compound & case & functional & remark & result \\
\hline
AlHI/γ-TiAl(110) (Al-terminated) & - & RPBE//rev-vdW-DF2 & the same calculation in rev-vdW-DF2 missed its lab check; some starts fell apart, so it may be short-lived & E$_f$ relative to Al(s) and HI(g) -1.67 eV \\
oxygen vacancy occupied by one hydrogen atom in low-density amorphous InGaZnO$_4$ (ρ = 5.24 g/cm³) & site-averaged, E$_F$ at the CBM, relative to ½O$_2$ and ½H$_2$ & HSE06 (relaxed in HSE06) & a learned potential made the glass; not checked against measurements & defect formation energy, q = +1 3.33 eV \\
NH$_2$(ads) on CO-precovered Mo(110) with a CO areal density of 7.1 × 10^14 cm⁻² & supercell area of 1.12 nm² & r²SCAN+rVV10//rev-vdW-DF2 & the same calculation in rev-vdW-DF2 missed its lab check on clean surfaces & formation energy relative to NH$_3$(g) and H$_2$(g) -1.36 eV; adsorption energy difference from the bare surface (positive if weaker) -0.06 eV \\
single F-for-O substitution in an amorphous oxide with cation composition In:Ga:Zn = 2:3:1 & site: O, original coordination: 2 Ga (1.84, 1.87 Å) + 1 In (2.07 Å), Fermi level: CBM, reference states: ½F$_2$ and ½O$_2$ & HSE06 & a learned potential made the glass; not checked against measurements; one site in one model; includes a lasting rearrangement of the glass & defect formation energy, q = -1 0.91 eV \\
CH2CCH adsorbed on Ir(211) & - & r²SCAN+rVV10//rev-vdW-DF2 & the same calculation in rev-vdW-DF2 missed its lab check & formation energy relative to CH$_4$(g) and H$_2$(g) 2.07 eV \\
adsorbed Rh(PF$_3$)$_3$ on the Si-terminated (011) surface of MnP-type RhSi (axis convention b < a < c) & - & optB88-vdW//rev-vdW-DF2 & the same calculation in rev-vdW-DF2 missed its lab check & formation energy referenced to solid Rh and gas-phase HF, PH$_3$ and H$_2$ -8.38 eV \\
O interstitial in an amorphous In-Ga mixed oxide (In:Ga = 3:1 by moles of metal) & at a site where it rests at charge 0 as a peroxide ion, with O bonded to In at 2.13 Å, In at 2.32 Å, In at 2.38 Å, and O bonded to In at 2.14 Å, In at 2.15 Å, Fermi level at the conduction band minimum, against ½O2 & DD-PBE0 & a learned potential made the glass; not checked against measurements, and a related check on crystals missed; one site in one model & defect formation energy, q = 0 1.22 eV \\
Ni(CH$_2$CHCH$_2$) on Al/Ni-terminated NiAl(110) with 12.8 preadsorbed Al atoms/nm² & supercell area of 0.94 nm² & RPBE//rev-vdW-DF2 & the same calculation in rev-vdW-DF2 missed its lab check on clean surfaces & E$_{form}$ (ref. Ni(s), CH$_4$(g), H$_2$(g)) 2.20 eV \\
N_O defect in a-In-Zn-O (In/Zn = 1/5) & on a fourfold O site with Zn (1.98, 2.01 Å) and In (2.16, 2.23 Å) neighbors in the pristine host, Fermi energy at the conduction band edge, with respect to ½N$_2$ and ½O$_2$ & HSE06 & a learned potential made the glass; not checked against measurements, and a related check on crystals missed; a single hole may be bound too weakly; one site in one model & defect formation energy, q = 0 4.75 eV \\
an interstitial N2 molecule in amorphous In-Ga oxide (In:Ga = 2:1) & at a site beside a void where it rests at charge 0 as an N2 molecule, with N bonded to no metal, and N bonded to no metal, Fermi level at the conduction band minimum, against N2 gas & HSE06 & a learned potential made the glass; not checked against measurements; without dispersion; one site in one model & defect formation energy, q = 0 1.95 eV \\
cyclo[CH(SiCl2)CHCHCHCH] adsorbed on Si-terminated C49-TiSi2(021) (axes a < c < b) & - & optB88-vdW//rev-vdW-DF2 & the same calculation in rev-vdW-DF2 missed its lab check & E$_{form}$ using HCl, SiH$_4$, CH$_4$ and H$_2$ gases as references 2.88 eV \\
Ta(CH$_3$)Cl on N-terminated ε-TaN(10$\bar{1}$1) & - & optB88-vdW//rev-vdW-DF2 & the same calculation in rev-vdW-DF2 missed its lab check & formation energy referenced to solid Ta and gas-phase CH$_4$, HCl and H$_2$ -1.88 eV \\